Computed values

With hybrid DFT (HSE06), we obtain for RbKH (R-3m) a calculated band gap of 0.00 eV.